Calculations on Re replacing Si in quartz (silicon(IV) oxide) (P3<sub>2</sub>21) (charge -1, spin 2, about C2 symmetry, nucleus: O with 2 Si at 1.62 to 1.63 Å, 4.28 Å from the atom with the most spin, mean of 2 alike) with HSE06 hybrid DFT (remark: the ground state is unsure) yield an isotropic hyperfine parameter a for ¹⁷O of -0.70 MHz, an electron–nuclear dipolar coupling constant T for ¹⁷O (A∥ = A<sub>iso</sub> + 2T) of -0.32 MHz, a quadrupolar coupling constant χ of oxygen-17 of -4.69 MHz, a quadrupole asymmetry parameter of 0.37, an integrated spin magnetization in the atom's Voronoi volume of 0.006 electrons and a site-projected net spin of p character (PAW sphere) of 0.004 electrons.